Simulation summary

Formula & Space group & Method & Result \\
\hline
InNTi4 & Cmcm & DFT-r2SCAN & titanium 3d occupation number per atom 2.8; centre of gravity of the occupied Ti 3d states with respect to the Fermi energy -1.64 eV; indium 5s occupation number per atom 1.2; centre of gravity of the occupied In 5s states with respect to the Fermi energy -6.62 eV; indium 5p occupation number per atom 2.7; centre of gravity of the occupied In 5p states with respect to the Fermi energy -2.57 eV \\
Ba5F2N4Pu & Amm2 & DFT-r2SCAN & atomic volume 23.0 Å^3/atom \\
Ru6Ti5Zr & Immm & DFT-r2SCAN & average net Bader charge per Zr atom 1.54 e; average net Bader charge per Ti atom 1.45 e; average net Bader charge per Ru atom -1.46 e \\
LaBiO2S & P3m1 & r2SCAN shifted to the HSE06 gap + spin-orbit coupling & absorption threshold for vertical transitions at α = 1 μm⁻¹ 3.18 eV; calculated blueshift of the absorption onset from the bandgap 0.42 eV; absorption threshold for vertical transitions at α = 10 μm⁻¹ 3.28 eV; coefficient of direct absorption for 589 nm light 0.00 per μm; theoretical maximum power conversion efficiency of a 0.5 μm thick solar cell from direct absorption 2.5 % \\
Zr2Co & Immm & DFT-r2SCAN & magnetic moment per atom 0.00 μ_B/atom \\
orthorhombic CuGeO3 & Pmma & r2SCAN+U & antiferromagnetic-to-paramagnetic transition temperature 16 K; T_ord (mean field) 52 K; Weiss temperature -73 K; magnon bandwidth W 23 meV; maximum spin wave speed c_max 7.5 km/s; slowest magnon speed 3.3 km/s \\
FeGaNb & Imma & DFT-r2SCAN & C11 340 GPa; C12 83.9 GPa; C13 78.9 GPa; C22 302 GPa; C23 110 GPa; C33 278 GPa \\
NbPt4Zr & C2/m & DFT-r2SCAN & absorption cross section per particle volume (C_abs/V) for a small sphere immersed in water, 400 to 700 nm 6.4 μm²/μm³; absorption cross section per particle volume (C_abs/V) for a small sphere immersed in water, 700 to 1350 nm 4.8 μm²/μm³ \\
CGaTi2Zr & P4/mmm & DFT-r2SCAN & CIE L* 77; a* -3; CIELAB yellow-blue coordinate b* -4; chroma in the CIE L*a*b* colour space 5 \\
La2O4 & Immm & DFT-r2SCAN & electron mass parallel to the a-axis 1.0 m0; conduction-band effective mass along c 2.3 m0; electron effective mass along the b axis 3.4 m0 \\
NiRbS3Th & Cmcm & DFT-HSE06 & calculated E_gap 2.29 eV \\
Au3Ba2InSn4 & P-4m2 & DFT-r2SCAN & CIE L* 79; a* 0.00; CIELAB yellow-blue coordinate b* 2; chroma in the CIE L*a*b* colour space 2 \\
BrCl3MgTl2 & Immm & r2SCAN+rVV10 shifted to the HSE06 gap & absorption threshold for vertical transitions at α = 1 μm⁻¹ 4.67 eV; calculated blueshift of the absorption onset from the bandgap 0.33 eV; absorption threshold for vertical transitions at α = 10 μm⁻¹ 5.16 eV; coefficient of direct absorption for 589 nm light 0.00 per μm; theoretical maximum power conversion efficiency of a 0.5 μm thick solar cell from direct absorption 0.0 % \\
C11H15N3O5 & P-1 & DFT-r2SCAN & electronic band gap at the r2SCAN level without SOC 3.33 eV \\
Co4Pt3Rh & C2/m & DFT-r2SCAN & saturation magnetization 1.07 T; spin polarisation at the Fermi level -47 % \\
C11H11N3O & P21 & r2SCAN+rVV10 shifted to the HSE06 gap & refractive index at 589 nm at 35° to the c axis 1.58; n_b(589 nm) 1.88; 589 nm refractive index along an indicatrix axis inclined at 40° to a 2.28 \\